Within r2SCAN+rVV10 on rescaled PBEsol geometries, cleavage through a sheet of Nb on Co sites in the (0001) plane of Co (space group P63/mmc) (4.78 Nb per nm² or 1 per 4 primitive cells of the plane, neutral cell, cut between atomic planes 1.98 Å apart) (remark: the same calculation in PBEsol missed its lab check) is found to have an E_seg per Nb atom (bulk → relaxed cleavage surface, negative values weaken cohesion) of -0.21 eV and a relative change in relaxed W_sep vs. the pure crystal of -3.1 %.
Within PBEsol on rescaled r2SCAN geometries, decohesion at a (111) layer of niobium atoms substituting for copper in Cu (space group Fm-3m) (4.52 Nb atoms/nm² (1 per 4 primitive surface cells), charge-neutral supercell, cleaved between atomic layers 2.06 Å apart) (remark: the same calculation in r2SCAN missed its lab check; may be of another magnetic state) is found to have an E_seg per Nb atom (bulk → relaxed cleavage surface, negative values weaken cohesion) of -0.05 eV and a relative change in relaxed W_sep vs. the pure crystal of -1.2 %.